Calculations on monoclinic PtCoGeSi (No. 6) with GGA-PBE yield an avg. NN distance at the Co site (10 neighbors) of 2.565 Å. With GGA-PBEsol, we obtain for monoclinic Ni2CoIrSi4 (No. 6) an avg. NN distance at the Co site (10 neighbors) of 2.503 Å. With GGA-PBEsol, we obtain for monoclinic CoPt3Si4 (No. 6) an avg. NN distance at the Co site (10 neighbors) of 2.545 Å. Calculations on monoclinic Ni3CoGe2Si2 (No. 6) with GGA-PBEsol yield an avg. NN distance at the Co site (10 neighbors) of 2.492 Å. Calculations on monoclinic CoPtSi2 (No. 11) with GGA-PBE yield an avg. NN distance at the Co site (10 neighbors) of 2.537 Å. With GGA-PBE, we obtain for monoclinic Co3PtGeSi3 (No. 6) an avg. NN distance at the Co site (10 neighbors) of 2.550 Å. With GGA-PBEsol, we obtain for monoclinic NiPt2CoSi4 (No. 6) an avg. NN distance at the Co site (10 neighbors) of 2.536 Å. With GGA-PBE, we obtain for monoclinic CoPd2PtSi4 (No. 6) an avg. NN distance at the Co site (10 neighbors) of 2.567 Å. Calculations on monoclinic Ni2PtCoSi4 (No. 6) with r2SCAN meta-GGA yield an avg. NN distance at the Co site (10 neighbors) of 2.462 Å.